an isolated pair of neutral Mn and Ta atoms, lowest electronic state found, spin-unrestricted; scalar-relativistic Hartree-Fock (remark: unlike r2SCAN's); number of unpaired electrons (nα − nβ) at r = 0.7 Å 0.00